* β-Ga2O3 (No. 12), Fe dopant on a Ga site, Ga site type: 6 × O at mean 2.00 Å, spin polarization 5 μB at q = 0 and 4 μB at q = -1: HSE06 (remark: the host also self-traps holes; this level is far from its measurements; such energies were too low in their lab check) vertical optical emission energy, defect to valence band, charge -1 before capture 2.79 eV
* diamond cubic Si (Fd-3m), As on Si's site next to a vacancy of Si, net spin 0 μB at charge +1 and 1 μB at charge 0: DD-r²SCAN (remark: such values missed their lab check) classical (Franck-Condon) emission energy for radiative electron capture at charge +1 0.83 eV, E_opt (vertical), electron photoionization to the conduction band from charge 0 1.11 eV, vertical photoionisation energy for hole release from charge state +1 0.32 eV
* alpha-quartz SiO2 (No. 154), Mg dopant on a Si site next to a Sn dopant on a Si site, total magnetic moment 2 μB for q = +2 and 1 μB for q = +1, metastable configuration at q = +1: HSE06 (remark: it has rearranged away from the named sites; the same atoms are lower as another defect; such energies were too low in their lab check) classical (Franck-Condon) emission energy for radiative electron capture at charge +2 6.04 eV, vertical photoionisation energy for hole release from charge state +2 1.78 eV
* aluminum nitride (AlN), N-on-Al antisite defect, N↑ − N↓ equivalent to 0 μB at q = +2 and 1 μB at q = +1: HSE06 (remark: a lower electronic state was found; such energies were too low in their lab check) classical (Franck-Condon) emission energy for radiative electron capture at charge +2 1.73 eV, E_opt (vertical), electron photoionization to the conduction band from charge +1 5.37 eV, vertical optical emission energy, defect to valence band, charge +1 before capture 0.22 eV, vertical photoionisation energy for hole release from charge state +2 3.86 eV
* 4H-SiC (No. 186), Ag at an interstitial site, total magnetic moment 1 μB for q = 0 and 0 μB for q = -1, metastable configuration at q = 0: r2SCAN (remark: one charge is never the lowest (negative U); such energies were too low in their lab check) classical (Franck-Condon) emission energy for radiative electron capture at charge 0 0.49 eV, E_opt (vertical), electron photoionization to the conduction band from charge -1 1.30 eV, vertical optical emission energy, defect to valence band, charge -1 before capture 1.30 eV, vertical photoionisation energy for hole release from charge state 0 2.12 eV
* baddeleyite-type HfO2, Bi dopant on a Hf site, N↑ − N↓ equivalent to 0 μB at q = +1 and 1 μB at q = 0: HISS (remark: one charge is never the lowest (negative U); such values missed their lab check) classical (Franck-Condon) emission energy for radiative electron capture at charge +1 2.54 eV, E_opt (vertical), electron photoionization to the conduction band from charge 0 5.05 eV
* beta-Si3N4, Si interstitial, N↑ − N↓ equivalent to 0 μB at q = +2 and 1 μB at q = +1: HISS (remark: such values missed their lab check) classical (Franck-Condon) emission energy for radiative electron capture at charge +2 3.20 eV, E_opt (vertical), electron photoionization to the conduction band from charge +1 4.83 eV, vertical optical emission energy, defect to valence band, charge +1 before capture 1.80 eV, vertical photoionisation energy for hole release from charge state +2 3.43 eV
* gallium nitride (GaN), N-on-Ga antisite defect, total magnetic moment 0 μB for q = 0 and 1 μB for q = -1, metastable configuration at q = 0: HSE06 (remark: such energies were too low in their lab check) classical (Franck-Condon) emission energy for radiative electron capture at charge 0 0.43 eV, E_opt (vertical), electron photoionization to the conduction band from charge -1 1.94 eV, vertical optical emission energy, defect to valence band, charge -1 before capture 1.27 eV, vertical photoionisation energy for hole release from charge state 0 2.79 eV